When a two-dimensional structure of hafnium oxide (+1.2% biaxial strain in its plane) is calculated with PBE, the mean distance to the nearest neighbour is 2.116 Å, the height between the outermost atoms is 1.893 Å, the shortest distance from O to its first shell of neighbours is 2.116 Å and the longest distance from O to its first shell of neighbours is 2.116 Å.
When a two-dimensional structure of Hf3Se5S (+0.8% biaxial strain in its plane) is calculated with PBE, the mean distance to the nearest neighbour is 2.633 Å, the height between the outermost atoms is 3.152 Å, the shortest distance from S to its first shell of neighbours is 2.557 Å and the longest distance from S to its first shell of neighbours is 2.557 Å.
When AlGa3P4 (space group #215) (+2.4% biaxial strain in the (001) plane, other dimensions held) is calculated with PBEsol, the mean distance to the nearest neighbour is 2.395 Å, the shortest distance from P to its first shell of neighbours is 2.394 Å and the longest distance from P to its first shell of neighbours is 2.397 Å.
When a two-dimensional structure of RuCoCl6 is calculated with PBEsol, the mean distance to the nearest neighbour is 2.243 Å, the height between the outermost atoms is 2.543 Å, the lattice constant a is 5.854 Å and the mean distance from the Co site to its 6 nearest neighbours is 2.231 Å.
When Ga2NAs (space group #156) (+1.5% shear strain between [11-20] and [1-100]) is calculated with PBE, the mean distance to the nearest neighbour is 2.137 Å, the shortest distance from Ga to its first shell of neighbours is 1.964 Å and the longest distance from Ga to its first shell of neighbours is 2.447 Å.
When rock-salt silver chloride (+1.6% uniaxial strain along [001], other dimensions held) is calculated with PBE, the mean distance to the nearest neighbour is 2.803 Å, the shortest distance from Ag to its first shell of neighbours is 2.803 Å and the longest distance from Ag to its first shell of neighbours is 2.848 Å.
When 4H-SrMnO3 (space group P63/mmc) (-4.5% biaxial strain in the (0001) plane, other dimensions held) is calculated with PBE (remark: not the ground state), the mean distance to the nearest neighbour is 2.021 Å, the shortest distance from O to its first shell of neighbours is 1.851 Å and the longest distance from O to its first shell of neighbours is 1.898 Å.
We ran r2SCAN on In6PAs5 (space group #6) (+1.5% shear strain between [001] and [100]) and found that its mean distance to the nearest neighbour is 2.616 Å, its shortest distance from As to its first shell of neighbours is 2.634 Å and its longest distance from As to its first shell of neighbours is 2.661 Å.
We ran PBE on Cr2HfTiN4 (space group #10) (+1.2% shear strain between [100] and [010]) and found that its mean distance to the nearest neighbour is 2.108 Å, its shortest distance from Hf to its first shell of neighbours is 2.181 Å and its longest distance from Hf to its first shell of neighbours is 2.193 Å.
We ran PBE on Ga2B2N3P (space group #8) (on the lattice of Al2B2N3P) and found that its mean distance to the nearest neighbour is 1.692 Å and its mean distance from the Ga site to its first shell of neighbours is 1.928 Å.
We ran PBEsol on C54-titanium disilicide (+3% biaxial strain in the (001) plane, other dimensions held) and found that its mean distance to the nearest neighbour is 2.548 Å, its shortest distance from Ti to its first shell of neighbours is 2.558 Å and its longest distance from Ti to its first shell of neighbours is 2.825 Å.
We ran rev-vdW-DF2 on Ge4SSe3 (space group #6) (-2.4% biaxial strain in the (001) plane, other dimensions held) and found that its mean distance to the nearest neighbour is 2.529 Å, its shortest distance from S to its first shell of neighbours is 2.441 Å and its longest distance from S to its first shell of neighbours is 2.481 Å.
When TiMoCo4 (space group #187) (+1.2% shear strain between [0001] and [1-100]) is calculated with PBE, the mean distance to the nearest neighbour is 2.436 Å, the shortest distance from Mo to its first shell of neighbours is 2.681 Å and the longest distance from Mo to its first shell of neighbours is 2.901 Å.
We ran PBE on lanthanum tantalate (space group #13) (on the lattice of YTaO4) and found that its mean distance to the nearest neighbour is 1.979 Å and its mean distance from the La site to its 8 nearest neighbours is 2.414 Å.
We ran PBE on KO3Br (space group R3m) (-3% biaxial strain in the (0001) plane, other dimensions held) and found that its mean distance to the nearest neighbour is 1.923 Å, its shortest distance from Br to its first shell of neighbours is 1.690 Å and its longest distance from Br to its first shell of neighbours is 1.690 Å.
When Hf2Ga6C (space group #225) is calculated with PBEsol (remark: doubtful), the mean distance to the nearest neighbour is 2.322 Å.